$\mathrm{Au_{i}}$ in paratellurite (tellurium dioxide) was studied in r2SCAN (remark: this charge state isn't settled), where its Bader charge on Au for defect charge state q = -3 equals -0.24 e. Within r2SCAN+rVV10, $\mathrm{Au_{As}}$ in monoclinic arsenic selenide (4e position, CN = 3 (Se), average neighbour distance 2.43 Å) is found to have a Bader charge on Au for defect charge state q = +2 of 0.04 e, a Bader charge on Au for defect charge state q = +1 of 0.12 e, a Bader charge on Au for defect charge state q = 0 of 0.08 e, a Bader charge on Au for defect charge state q = -1 of 0.04 e and a Bader charge on Au for defect charge state q = -2 of -0.02 e.